GFN1-xTB (tight binding) run on GeSi2N4 (#6), +1.6% (001) biaxial strain finished: average electron effective mass = 0.83 m0